{"compound": "TaOI3", "space_group": "P21/m", "method": "r2SCAN+rVV10", "modulus of rigidity (G) [GPa]": 13, "Young's modulus of elasticity [GPa]": 34}
{"compound": "Nb2SbTi", "space_group": "P42/mmc", "method": "r2SCAN+rVV10", "modulus of rigidity (G) [GPa]": 46, "Young's modulus of elasticity [GPa]": 127}